DFT results

formula & symmetry & case & method & remark & result \\
\hline
V3WMo4 & P4/mmm & - & r²SCAN+SOC & - & average DOS within approximately ±0.4 eV of the Fermi level 0.607 states/eV per atom \\
SrPdAg$_4$ & F$\bar{4}$3m & - & DFT-HSE06 & - & average DOS within approximately ±0.4 eV of the Fermi level 0.245 states/eV per atom \\
YHfIr2 & Immm & - & DFT-HSE06 & - & average DOS within approximately ±0.4 eV of the Fermi level 0.417 states/eV per atom \\
MnAu2Al & P4/mmm & Ni substituting for Mn, 1 in 8 & DFT-r2SCAN & not the ground state & average DOS within approximately ±0.4 eV of the Fermi level 0.384 states/eV per atom; DOS spin polarization near E$_F$ -19.97 %; net spin magnetization integrated over the cell 29.1 μB; largest local magnetic moment (spin contribution) 4.232 μB \\
Pd$_2$Si & P31m & nickel-for-silicon substitution (Ni$_{\mathrm{Si}}$) (site 2 of 2), sublattice concentration 1/9 & DFT-PBEsol & - & average DOS within approximately ±0.4 eV of the Fermi level 0.391 states/eV per atom \\
Ca4AuAg2 & R-3m & - & vdW-DF-cx & - & average DOS within approximately ±0.4 eV of the Fermi level 0.682 states/eV per atom \\
HfZrGe$_2$ & R$\bar{3}$m & neutral hafnium vacancy defect (v$_{\mathrm{Hf}}$), 52 atoms per supercell & DFT-PBEsol & - & average DOS within approximately ±0.4 eV of the Fermi level 0.346 states/eV per atom \\
YLuInSc$_3$Pd$_6$ & Imm2 & - & DFT-PBEsol & - & average DOS within approximately ±0.4 eV of the Fermi level 0.591 states/eV per atom; Hill shear modulus 37.37 GPa; Young's modulus (Voigt–Reuss–Hill average) 101.4 GPa; maximum zone-centre vibrational frequency of the computational cell 230.3 cm^-1; ΔH$_{mix}$ relative to YLu$_2$Sc$_3$Pd$_6$ (Immm) and YIn$_2$Sc$_3$Pd$_6$ (Immm) 9.292 meV per atom; ν$_{VRH}$ 0.357 \\
Y$_4$InSnC$_2$ & P$\bar{6}$m2 & lead-for-indium substitution (Pb$_{\mathrm{In}}$), sublattice concentration 1/4 & DFT-PBEsol & - & average DOS within approximately ±0.4 eV of the Fermi level 0.528 states/eV per atom \\
LaScPd$_2$ & P4/mmm & neutral palladium antisite on the scandium site (Pd$_{\mathrm{Sc}}$), 32 atoms per supercell & r²SCAN+SOC & - & average DOS within approximately ±0.4 eV of the Fermi level 0.732 states/eV per atom \\
Nb$_2$TaVGe$_4$Sb$_4$ & I4mm & - & MGGAC & - & average DOS within approximately ±0.4 eV of the Fermi level 0.252 states/eV per atom \\
Hf2RhAu3 & P4mm & Mn substituting for Hf (next to 6 Au and 4 Rh), 1 in 8 & DFT-r2SCAN & - & average DOS within approximately ±0.4 eV of the Fermi level 0.439 states/eV per atom; DOS spin polarization near E$_F$ 7.82 %; net spin magnetization integrated over the cell 4.448 μB; largest local magnetic moment (spin contribution) 4.287 μB \\